| Compound | System | Functional | Remark | Segregation energy from its most stable site in bulk RuAl (negative if bound) (mean per solute atom) [eV] |
|---|---|---|---|---|
| C-doped asymmetric Σ75 (3 -4 0)/(2 -11 10) grain boundary (52.2°) in CsCl-type RuAl | lowest arrangement found, 4.5 solute atoms per nm² | GGA-PBEsol | not checked against measurements; the solute changed the boundary's structure; a lower structure may exist | -1.26 |